The (111) surface of Cu3Ge (Pm-3m) (sites: 1) was studied in RPA, on RPBE's structures, where its adsorption energy of S in the RPA equals -0.91 eV.